{"compound": "MnCo₂ZnC", "space_group": "P4/mmm, tetragonal", "method": "r2SCAN meta-GGA", "states at the Fermi level [per eV per atom]": 0.65}